DFT results

Formula  System  Theory  Remark  Result
wurtzite GaN with Lu on 16.7% of the cation sites  (0001) film at +3% biaxial strain, one quasi-random Ga40Lu8N48 cell  r2SCAN+rVV10  the same calculation in HSE06 missed its lab check  calculated band gap (counting any defect levels) 1.9 eV
P42/nmc tetragonal HfO<sub>2</sub>, Dy on 6.25% of cation sites, compensating O vacancies on 1.56% of O sites  fully relaxed, single Hf<sub>30</sub>Dy<sub>2</sub>O<sub>63</sub> SQS  r2SCAN  the same calculation in r2SCAN+rVV10 missed its lab check; the tetragonal cell has distorted in this method  energy relative to the polar orthorhombic Pca2_1 phase 38.7 meV per formula unit
gas-phase reaction MoF5(SH) → MoF5 + SH  -  a collision-limit estimate on ωB97M(2)//PBE0-D3(BJ)  not checked against measurements  log10 k<sub>∞</sub> (s⁻¹), upper bound, 200 °C 4.0; log10 k<sub>∞</sub> (s⁻¹), upper bound, 300 °C 6.5; log10 k<sub>∞</sub> (s⁻¹), upper bound, 400 °C 8.2
alpha-quartz SiO<sub>2</sub>  C<sub>Si</sub>-S<sub>O</sub> complex, charge +1, C1 symmetry, local vibrational mode: the highest of 2, mainly a stretch of O-C  r2SCAN  -  fraction of the mode's kinetic energy localized on the defect's C atom 0.66; squared amplitude of the normalised mass-weighted eigenvector on one O atom at a distance of 1.28 Å from the defect C 0.22; squared amplitude of the normalised mass-weighted eigenvector on one O atom at a distance of 1.29 Å from the defect C 0.05; vibration angle of the defect's C atom with respect to the c-axis 45 °
a (111) superlattice of perovskite SrTiO3 and SrSnO3  2 and 2 cation planes in turn, stress-free, space group Pc, pseudocubic axes a ≤ b ≤ c  PBEsol on r2SCAN+rVV10 geometries  this method missed its lab check  ε<sub>∞</sub>,aa 5.09; b-axis optical permittivity 5.12; high-frequency dielectric constant along c 5.12
OH-terminated amorphous Al<sub>2</sub>O<sub>3</sub> (7.2 OH nm⁻²)  inhibitor layer of pentanenitrile (bound by BuCN + H* → C5H10N*), 1.11 nm² of surface per supercell  ωB97M-V//r2SCAN+rVV10  r2SCAN+rVV10 missed its lab check on layers' densities and losses; one patch of a glass that a learned potential made; sensitive to the site; the slab has a lower form; this layer may not form  θ<sub>sat</sub>, until sites run out or further molecules gain over 0.5 eV less than the first 4.5 molecules per nm²
low-density amorphous InGaZnO<sub>4</sub> (5.53 g/cm³)  O atom (neighbours Ga at 1.82 Å (which has 4 O), In at 2.14 Å (4 O), In at 2.19 Å (6 O); 2.94 Å from the defect) at an O vacancy holding two H (charge 0; as two H on metals; the missing O was bonded to 2 In and 2 Zn; nearest metals In at 2.0 Å, Zn at 2.2 Å, In at 2.3 Å, Zn at 2.5 Å and Zn at 3.5 Å)  HSE06 ΔSCF on r2SCAN geometries  not checked against measurements; a learned potential made the glass  ΔBE(O 1s) relative to the O mean in the defect-free film -0.37 eV
the reaction Al(CH3)* → Al* + CH3* on Al-terminated Al3Ta(110)  -  optB88-vdW//rev-vdW-DF2  the same calculation in rev-vdW-DF2 missed its lab check  energy barrier for the surface reaction from the adsorbed initial state 0.56 eV